First-principles data

r2SCAN+U gives BaV4O9 [P4/n, No. 85] a formation energy of -2.65 eV/atom.